{"compound": "Bi2AgKO4", "space_group": "C2/m", "method": "r2SCAN+rVV10", "magnetic moment per atom [Bohr magnetons per atom]": 0.00}